At the r2SCAN on r2SCAN+rVV10 geometries level, an O atom (bonded to O and 2 Ti of the surface) of adsorbed atomic O on bare (101) surface of anatase TiO2 (areal coverage of 0.86 per square nanometer) shows a ground-state Bader charge of O of -0.54 e, a Bader charge of O with the core hole (hole charge included) of -0.32 e and a Bader electron gain ΔN of the adsorbate in response to core ionization (overestimates the transferred charge) of 0.78. According to r2SCAN on r2SCAN+rVV10 geometries, a surface O atom (bonded to H and Zr; 0.8 Å above the adsorbate-free surface's top heavy atom) beside intact adsorbed Ti(NMe2)4 on hydroxylated monoclinic ZrO2 (-111) facet with 4.5 μ-OH groups per nm² (areal coverage of 0.75 per square nanometer) (remark: a bond of the surface opens) has a ground-state Bader charge of O of -1.27 e and a Bader charge of O with the core hole (hole charge included) of -0.84 e. At the r2SCAN on r2SCAN+rVV10 geometries level, a surface O atom (bonded to O and 3 Hf; 2.2 Å below the adsorbate-free surface's top heavy atom) beside reacted F2 (split into 2 × F (on Hf)) on hydroxylated monoclinic HfO2(001), with 7.6 bridging OH per nm² (coverage 0.95 per nm²) (remark: other products may be lower) shows a ground-state Bader charge of O of -0.67 e. According to r2SCAN on r2SCAN+rVV10 geometries, a surface O atom (bonded to H, and to Zn of the adsorbate; 0.7 Å below the adsorbate-free surface's top heavy atom) beside reacted ZnEt2 (split into C2H6OZn (with OH from the slab, on O) and C2H5 (on Ge)) on dimerized Ge(100) (2×1) fully covered by OH/H pairs, one per dimer, with the OH groups in line along one side of the row (areal coverage of 0.78 per square nanometer) (remark: other products may be lower) has a ground-state Bader charge of O of -1.28 e and a Bader charge of O with the core hole (hole charge included) of -1.01 e. According to r²SCAN, the vacancy-lanthanum pair (VO–LaHf) in ordered Hf0.5Zr0.5O2 in Pc (polar orthorhombic polymorph, (001) planes occupied alternately by hafnium and zirconium, defect of net charge -1 at the oxygen position 2.04 to 2.13 Å from 2 Hf and 2.17 Å from 1 Zr) (remark: the vacancy's electrons may be shared out unevenly) has a q_Bader(O) for one atom 2.4 Å from the defect center of -1.32 e, an average partial charge from Bader analysis of 2 oxygen atoms 2.6 Å away from the defect center of -1.35 e, a q_Bader(O) for one atom 2.7 Å from the defect center of -1.31 e, a q_Bader(Hf) for one atom 2.8 Å from the defect center of 2.27 e, a q_Bader(Zr) for one atom 2.8 Å from the defect center of 2.09 e and a q_Bader(O) for one atom 2.8 Å from the defect center of -1.33 e. According to r2SCAN on r2SCAN+rVV10 geometries, a surface O atom (bonded to H and Al, and to In of the adsorbate; 0.5 Å below the adsorbate-free surface's top heavy atom) beside the adsorbed product of the step O-H* + InMe3 → O-InMe2* + CH4 on amorphous Al2O3 bearing 7.2 OH groups per square nanometer (areal coverage of 0.90 per square nanometer) (remark: one small patch, and a learned potential made the glass; the surface is metastable, as it has a lower form; the product may have lower forms) has a ground-state Bader charge of O of -1.39 e and a Bader charge of O with the core hole (hole charge included) of -1.01 e. According to r2SCAN on r2SCAN+rVV10 geometries, a surface O atom (bonded to H and Si, and to Ti of the adsorbate; 3.3 Å below the adsorbate-free surface's top heavy atom) beside intact adsorbed TiBr4 on low-cristobalite SiO2 (101) facet carrying trimethylsilyloxy groups at 2.4/nm² and OH at 2.4/nm² (areal coverage of 0.61 per square nanometer) (remark: one of several forms of this termination) has a ground-state Bader charge of O of -1.48 e and a Bader charge of O with the core hole (hole charge included) of -1.09 e. At the r2SCAN on r2SCAN+rVV10 geometries level, a surface O atom (bonded to H and Zn, and to Ga of the adsorbate; 0.4 Å above the adsorbate-free surface's top heavy atom) beside the adsorbed product of the step O-H* + O-GaMe2* → (O)2GaMe* + CH4 (earlier: GaMe3 binds at O-H and loses Me as CH4) on (0001) face of wurtzite-structure ZnO after hydroxylation, carrying 5.6 OH bridges per nm² (areal coverage of 0.92 per square nanometer) (remark: the slab has an unscreened polarization field; the product may have lower forms) shows a ground-state Bader charge of O of -1.30 e and a Bader charge of O with the core hole (hole charge included) of -0.82 e. According to r2SCAN on r2SCAN+rVV10 geometries, an O atom (bonded to H and C, and to Co of the surface) of intact adsorbed CF3COOH on bare Co(0001) (coverage 1.19 per nm²) has a ground-state Bader charge of O of -1.19 e, a Bader charge of O with the core hole (hole charge included) of -0.76 e and a Bader electron gain ΔN of the adsorbate in response to core ionization (overestimates the transferred charge) of 0.58. According to r2SCAN on r2SCAN+rVV10 geometries, an O atom (bonded to 3 Ta of the surface) of reacted OH (split into O (on Ta) and H (on Ta)) on Ta(110) (clean surface) (areal coverage of 0.81 per square nanometer) (remark: other products may be lower) has a ground-state Bader charge of O of -1.23 e, a Bader charge of O with the core hole (hole charge included) of -0.81 e and a Bader electron gain ΔN of the adsorbate in response to core ionization (overestimates the transferred charge) of 0.57. At the r2SCAN on r2SCAN+rVV10 geometries level, an O atom (in CH2O; bonded to H and C, and to Ta of the surface) of reacted HCOOH (split into CH2O (on Ta) and O (on Ta)) on bare θ-TaN(0001), ending in Ta (areal coverage of 1.12 per square nanometer) (remark: the surface is metastable, as it has a lower form; other products may be lower) shows a ground-state Bader charge of O of -1.17 e, a Bader charge of O with the core hole (hole charge included) of -0.84 e and a Bader electron gain ΔN of the adsorbate in response to core ionization (overestimates the transferred charge) of 0.73. At the r²SCAN level, an O atom (bonded to 2 Hf at 2.08 to 2.14 Å and 2 Zr at 2.27 to 2.38 Å; 2.9 Å from the defect's centre; 3.7 Å into the orthorhombic Hf0.5Zr0.5O2 from the electrode's outer plane that the polarization points towards) at interstitial O (1.2 Å outside the electrode's outer plane that the polarization points towards) in a stack of TiN(111)/orthorhombic Hf0.5Zr0.5O2/TiN(111) stack with 5.6 additional O atoms per nm² (remark: one small model of the interface; the oxide has a head-to-head domain wall; includes a wider rearrangement of the stack; atoms move off their sites) shows a ground-state Bader charge of O of -1.35 e.